Computed values

Within PBEsol, WRuO5 (space group Amm2, orthorhombic) is found to have a density of electronic states g(E) within roughly 0.2 eV on either side of the Fermi level of 0.245 states/eV per atom, a GH of 93.36 GPa, a VRH Young's modulus of 245.2 GPa, a ν (Hill average) of 0.313, a longitudinal sound speed in the polycrystalline material of 7.115 km/s and a polycrystalline transverse sound velocity of 3.710 km/s.

ordered Hf0.5Ti0.5Au (space group P4mm, tetragonal) (-2.25% biaxial strain in the (001) plane) was studied in optPBE-vdW, where its density of electronic states g(E) within roughly 0.2 eV on either side of the Fermi level equals 0.525 states/eV per atom, its Fermi velocity averaged over the Fermi surface equals 4.474 10⁵ m/s, its total energy per atom referenced to zero strain equals 9.687 meV per atom and its mean biaxial stress (tension positive) equals -3.539 GPa.

Within OFR2, Hf2TaW2N5 (space group P3m1) (on the lattice of Ti2TaW2N5) is found to have a density of electronic states g(E) within roughly 0.2 eV on either side of the Fermi level of 0.252 states/eV per atom.

AlIn2Ti3 (space group P4/mmm, tetragonal) (on the lattice of Sc3In2Al) was studied in rev-vdW-DF2, where its density of electronic states g(E) within roughly 0.2 eV on either side of the Fermi level equals 1.093 states/eV per atom.

IrCuPt4 (space group I422) was studied in r2SCAN, where its density of electronic states g(E) within roughly 0.2 eV on either side of the Fermi level equals 1.123 states/eV per atom, its intraband plasma frequency ωp (isotropic average) equals 3.534 eV, its ab-plane unscreened plasma frequency equals 2.858 eV, its Drude plasma energy ħω_p along the c axis equals 4.597 eV, its ⟨ρλ⟩ (orientational average) equals 12.57 10⁻¹⁶ Ω m² and its ρ0λ within the basal plane equals 17.82 10⁻¹⁶ Ω m².

SrMgCu2Ag2 (space group P-3m1) (on the lattice of SrMgCu2Zn2) was studied in r2SCAN, where its density of electronic states g(E) within roughly 0.2 eV on either side of the Fermi level equals 0.355 states/eV per atom.

TiWSSe3 (space group P3m1) was studied in PBEsol, where its density of electronic states g(E) within roughly 0.2 eV on either side of the Fermi level equals 0.322 states/eV per atom.

Within PBEsol, LaRuRh2B (space group P4/mmm) is found to have a density of electronic states g(E) within roughly 0.2 eV on either side of the Fermi level of 0.730 states/eV per atom, a GH of 86.36 GPa, a VRH Young's modulus of 224.9 GPa, a C11 of 347.0 GPa, a C12 of 106.7 GPa and a C13 of 111.1 GPa.

Au2SrTe2 (space group I4/mmm, tetragonal) was studied in vdW-DF3-opt2, where its density of electronic states g(E) within roughly 0.2 eV on either side of the Fermi level equals 0.175 states/eV per atom.

Al3RuZr2 (space group R-3m, rhombohedral) was studied in HISS, where its density of electronic states g(E) within roughly 0.2 eV on either side of the Fermi level equals 0.524 states/eV per atom.

B2 CuPd (-1.5% biaxial strain in the (111) plane) was studied in r2SCAN, where its density of electronic states g(E) within roughly 0.2 eV on either side of the Fermi level equals 0.777 states/eV per atom, its Fermi velocity averaged over the Fermi surface equals 3.582 10⁵ m/s, its total energy per atom referenced to zero strain equals 6.376 meV per atom and its mean biaxial stress (tension positive) equals -5.283 GPa.

Within BEEF-vdW, SnAu2Mg (space group P4/mmm, tetragonal) is found to have a density of electronic states g(E) within roughly 0.2 eV on either side of the Fermi level of 0.367 states/eV per atom.

AgPt2Mg3 (space group P4/mmm, tetragonal) was studied in r2SCAN, where its density of electronic states g(E) within roughly 0.2 eV on either side of the Fermi level equals 0.251 states/eV per atom, its intraband plasma frequency ωp (isotropic average) equals 6.659 eV, its ab-plane unscreened plasma frequency equals 6.261 eV, its Drude plasma energy ħω_p along the c axis equals 7.390 eV, its ⟨ρλ⟩ (orientational average) equals 12.17 10⁻¹⁶ Ω m² and its ρ0λ within the basal plane equals 13.18 10⁻¹⁶ Ω m².

Within r2SCAN, Ti2Mo2N3 (space group I4/mmm) is found to have a density of electronic states g(E) within roughly 0.2 eV on either side of the Fermi level of 0.371 states/eV per atom.

ordered Cs0.5Na0.5SnSb (space group P-3m1, trigonal) was studied in vdW-DF-cx, where its density of electronic states g(E) within roughly 0.2 eV on either side of the Fermi level equals 0.483 states/eV per atom.

layered perovskite VSr2O4 was studied in r2SCAN+SOC, where its density of electronic states g(E) within roughly 0.2 eV on either side of the Fermi level equals 0.281 states/eV per atom, its largest single-site spin moment (m_max) equals 0.992 Bohr magnetons and its max. abs. orbital moment on a single atom equals 0.025 Bohr magnetons.